Q: What does PET-OMat-S (machine-learned potential) give for KAuC2 in P42/mmc (-1.2% biaxial strain in the (001) plane)?
A: The energy relative to the unstrained cell is 4.646 meV/atom and the mean in-plane stress, positive in tension is -2.385 GPa.

Q: What does vdW-DF3-opt1 give for layered hexagonal MgMoN2 ((10-10) plane strained biaxially by +1.5%)?
A: The energy relative to the unstrained cell is 7.274 meV/atom and the mean in-plane stress, positive in tension is 8.115 GPa.

Q: What does SevenNet-0 (machine-learned potential) give for Ca4AuCu in I422 ((001) plane strained biaxially by +1%)?
A: The energy relative to the unstrained cell is 1.116 meV/atom and the mean in-plane stress, positive in tension is 0.597 GPa.

Task: estimate the DFT-LDA result for Sn2GeSe3 in P3m1 ((11-20) plane strained biaxially by +0.8%).
Answer: energy relative to the unstrained cell 0.936 meV/atom and mean in-plane stress, positive in tension 0.771 GPa

Task: estimate the r²SCAN+D3(BJ) result for chalcopyrite zinc tin nitride ((001) plane strained biaxially by -0.5%).
Answer: energy relative to the unstrained cell 0.361 meV/atom and mean in-plane stress, positive in tension -0.872 GPa

Q: What does PET-OMat-S (machine-learned potential) give for Ga2AlPAs2 in P3m1 ((0001) plane strained biaxially by +1.5%)?
A: The energy relative to the unstrained cell is 4.926 meV/atom and the mean in-plane stress, positive in tension is 2.237 GPa.

Q: What does rigid-ion Morse (force field) give for cuprite dicopper oxide ((111) plane strained biaxially by +3%)?
A: The energy relative to the unstrained cell is 8.625 meV/atom and the mean in-plane stress, positive in tension is 3.901 GPa.

Task: estimate the MACE-MPA-0 (machine-learned potential) result for MnTe (manganese(II) telluride) in Cmc21 (uniaxial strain ∥ [100]: +2.4%) (remark: doubtful).
Answer: energy relative to the unstrained cell 1.835 meV/atom and uniaxial stress, positive in tension 0.756 GPa

Task: estimate the MACE-MPA-0 (machine-learned potential) result for Au6LiAg in Cmmm (uniaxial strain ∥ [010]: -0.75%).
Answer: energy relative to the unstrained cell 0.135 meV/atom and uniaxial stress, positive in tension -0.323 GPa

Q: What does DFT (PBEsol) give for AlB3N4 in P-4m2 (uniaxial strain ∥ [110]: +1.5%)?
A: The energy relative to the unstrained cell is 2.040 meV/atom and the uniaxial stress, positive in tension is 7.027 GPa.

Q: What does DFT (PBEsol) give for In2TiF6 in C2/m (+4.5% [001]/[010] shear strain)?
A: The energy relative to the unstrained cell is 0.332 meV/atom and the shear stress is 0.136 GPa.

Q: What does r2SCAN meta-GGA give for BaNbP2O8 in C2/m (+2.25% uniaxial strain along [100])?
A: The energy relative to the unstrained cell is 1.209 meV/atom and the uniaxial stress, positive in tension is 1.216 GPa.

Q: What does MACE-MPA-0+D3(BJ) (machine-learned potential) give for HfSeH2 in R-3m (-1% biaxial strain in the (0001) plane)?
A: The energy relative to the unstrained cell is 2.233 meV/atom and the mean in-plane stress, positive in tension is -2.933 GPa.

Q: What does SevenNet-0 (machine-learned potential) give for Pb5Se4Te in C2/m (+0.75% uniaxial strain along [001])?
A: The energy relative to the unstrained cell is 0.164 meV/atom and the uniaxial stress, positive in tension is 0.222 GPa.

Q: What does PET-OMat-S (machine-learned potential) give for FeSi2 (iron disilicide) in P4/mmm (uniaxial strain ∥ [001]: -2%)?
A: The energy relative to the unstrained cell is 6.427 meV/atom and the uniaxial stress, positive in tension is -8.271 GPa.

Task: estimate the mBEEF result for caesium silver bismuth chloride double perovskite in Fm-3m ((001) plane strained biaxially by -0.8%).
Answer: energy relative to the unstrained cell 0.559 meV/atom and mean in-plane stress, positive in tension -0.275 GPa